Calculations on the reaction Ru(chd)(CO)3* → Ru(chd)(CO)2* + CO* on Ru(10-15) (chd: 1,3-cyclohexadiene) with r2SCAN+rVV10//rev-vdW-DF2 (remark: this method puts whole depositions too far uphill) yield a reaction energy for separately adsorbed reactants and products of -1.83 eV.